[ωB97M-V//PBE0-D3(BJ)] gaseous Sn(tfac)2, tfac: trifluoroacetylacetonato: spin multiplicity of the ground state = 1
[ωB97M-V//ωB97X-D3(BJ)] gaseous WH4⁻, anion of: tungsten tetrahydride: ground-state multiplicity = 4
[ωB97M-V//ωB97X-D3(BJ)] gaseous RhCl2(OH)⁺, cation of: dichloro(hydroxo)rhodium: ground-state multiplicity = 2
[ωB97M-V//PBE0-D3(BJ)] gaseous BiCl2: spin multiplicity of the ground state = 2
[ωB97M-V//ωB97X-D3(BJ)] gaseous Al(CH3)2: ground-state multiplicity = 2
[ωB97M-V//ωB97X-D3(BJ)] gaseous MoH(CO)⁺, cation of: carbonylhydridomolybdenum: ground-state multiplicity = 5
[ωB97M-V//ωB97X-D3(BJ)] gaseous Fe(acac)2, name: bis(acetylacetonato)iron: ground-state multiplicity = 5
[ωB97M-V//ωB97X-D3(BJ)] gaseous Si(vinyl)Cl, name: chloro(vinyl)silicon: ground-state multiplicity = 1
[ωB97M-V//PBE0-D3(BJ)] gaseous CuCl2: spin multiplicity of the ground state = 2
[ωB97M-V//ωB97X-D3(BJ)] gaseous AuI2⁺, cation of: gold diiodide (remark: a ground state's spin is unsure): ground-state multiplicity = 3
[ωB97M-V//ωB97X-D3(BJ)] gaseous OsI3⁻, anion of: osmium triiodide: ground-state multiplicity = 5
[ωB97M-V//ωB97X-D3(BJ)] gaseous SnBr⁻, anion of: tin monobromide: ground-state multiplicity = 3
[ωB97M-V//ωB97X-D3(BJ)] gaseous RhOI2⁻, anion of: diiodooxorhodium: ground-state multiplicity = 3
[ωB97M-V//PBE0-D3(BJ)] gaseous RuCp(dmpd), dmpd: 2,4-dimethylpentadienyl: spin multiplicity of the ground state = 1
[ωB97M-V//ωB97X-D3(BJ)] gaseous RuI4⁻, anion of: ruthenium tetraiodide (remark: a ground state's spin is unsure): ground-state multiplicity = 6
[ωB97M-V//ωB97X-D3(BJ)] gaseous Mg(SH)⁺, cation of: (sulfanyl)magnesium: ground-state multiplicity = 1
[ωB97M-V//ωB97X-D3(BJ)] gaseous ZrCp(NH2), name: amido(cyclopentadienyl)zirconium: ground-state multiplicity = 3
[ωB97M-V//PBE0-D3(BJ)] gaseous Cd(NMe2): spin multiplicity of the ground state = 2
[ωB97M-V//ωB97X-D3(BJ)] gaseous RhOCl⁻, anion of: chlorooxorhodium: ground-state multiplicity = 4
[ωB97M-V//ωB97X-D3(BJ)] gaseous MnBr(CO)2, name: bromodicarbonylmanganese: ground-state multiplicity = 5
[ωB97M-V//ωB97X-D3(BJ)] gaseous OF⁺, cation of: oxygen monofluoride: ground-state multiplicity = 3
[ωB97M-V//ωB97X-D3(BJ)] gaseous GaH2(NH3)⁻, in loosely held pieces, anion of: amminedihydridogallium: ground-state multiplicity = 1
[ωB97M-V//PBE0-D3(BJ)] gaseous Pd(iPrCp)2 (remark: a ground state's spin is unsure): spin multiplicity of the ground state = 3
[ωB97M-V//PBE0-D3(BJ)] gaseous Pd(EtCp)2 (remark: a ground state's spin is unsure): spin multiplicity of the ground state = 3
[ωB97M-V//ωB97X-D3(BJ)] gaseous AsH2⁺, cation of: arsenic dihydride: ground-state multiplicity = 1
[ωB97M-V//ωB97X-D3(BJ)] gaseous MnS, name: manganese monosulfide: ground-state multiplicity = 6
[ωB97M-V//PBE0-D3(BJ)] gaseous VCl3(OH): spin multiplicity of the ground state = 2
[ωB97M-V//ωB97X-D3(BJ)] gaseous IrOBr4, name: tetrabromooxoiridium: ground-state multiplicity = 2
[ωB97M-V//ωB97X-D3(BJ)] gaseous Ti(OMe)2, name: dimethoxotitanium: ground-state multiplicity = 3
[ωB97M-V//ωB97X-D3(BJ)] gaseous ReO2Cl2⁺, cation of: dichlorodioxorhenium: ground-state multiplicity = 1
[ωB97M-V//ωB97X-D3(BJ)] gaseous Hf(OMe), name: methoxohafnium: ground-state multiplicity = 2
[ωB97M-V//ωB97X-D3(BJ)] gaseous HfBr(NMe2), name: bromo(dimethylamido)hafnium (remark: the spin-orbit correction may lower a closed shell slightly too much): ground-state multiplicity = 1